DFT results

When the point defect Pt_Cu in hexagonal Ag3Cu in P-6m2 (1 out of 9) is calculated with r2SCAN (remark: doubtful: the k-mesh, or the interpolation on it, may be too coarse), the lattice constant a is 2.827 Å and the lattice constant c is 9.271 Å.

When the point defect Ag_Ni in rhombohedral Ir4Ni in R-3m (1 out of 7) is calculated with MS-B86bl (remark: doubtful: it includes the strain energy of another functional's geometry), the substitution energy is 1.10 eV.

We ran HSE06 on the point defect Pb_Nb (7-fold site) in tetragonal Nb5Se4 in I4/m (1 out of 15) and found that its substitution energy is 3.64 eV.

When the point defect Cu_Mg (site 2 of 2) in trigonal Mg2SiO4 in P-3m1 (1 out of 12) is calculated with HSE06, the lattice constant a is 5.948 Å, the lattice constant c is 4.784 Å, the mean distance from the doped site to its 6 nearest neighbours is 2.092 Å and the change in volume per atom is 0.252 %.

We ran r2SCAN+rVV10 on orthorhombic TaW3S6Se2 in Pmm2 and found that its density of states within about 0.4 eV of the Fermi level is 0.207 states/eV per atom.

We ran PBEsol+SOC on a (010)-oriented surface of cotunnite-type EuCl2 (8.8 Å thick film) and found that its largest spin moment on one atom is 6.644 μB and its largest orbital moment on one atom, in size is 0.036 μB.

We ran MACE-MPA-0 (machine-learned potential) on the neutral point defect Sb_i in triclinic In3Ga3P4Sb2 in P1 (36-atom cell, μi = μi(pure element)) and found that its formation energy is 1.22 eV.

We ran SevenNet-l3i5 (machine-learned potential) on a (010)-oriented surface of orthorhombic NbCo2B2 in Cmc21 (4.7 Å thick film) and found that its surface energy is 2.82 J/m2.

When the point defect Ge_N (site 5 of 7) in rhombohedral In6AlN7 in R3m (doped with 14.3% germanium) is calculated with vdW-DF-cx (remark: doubtful), the net spin moment of the cell is 0.156 μB and the largest spin moment on one atom is 0.096 μB.

When orthorhombic AgInBi in Immm is calculated with r2SCAN, the volume is 25.0 Å³/atom.

We ran r2SCAN+rVV10 on the point defect Si_Mo in ε-MoO3 (1 out of 8) and found that its lattice constant a is 3.824 Å, its lattice constant b is 3.660 Å, its lattice constant c is 7.104 Å, its mean distance from the doped site to its 4 nearest neighbours is 1.768 Å and its change in volume per atom is -1.931 %.

When a neutral W-on-Pt antisite (next to 9 Pt and 3 W) in WPt5 in R32 (24-atom cell) is calculated with HSE06, the density of states within about 0.4 eV of the Fermi level is 0.626 states/eV per atom.